Calculated properties

KBiHf2O6 in Pmm2 was studied in HSE06@PBE, where its calculated band-gap energy equals 4.9 eV.